Calculated properties

crystal & system & theory & ν$_{harm}$ [cm-1] & ω$_{harm}$ (defect H → D) [cm-1] \\
\hline
m-HfO$_2$ & sulfur at the oxygen position next to a hydrogen interstitial defect, charge -1, at a 3-fold site of O, C1 symmetry, local vibrational mode: the highest of 3 & r2SCAN & 1613 & 1151 \\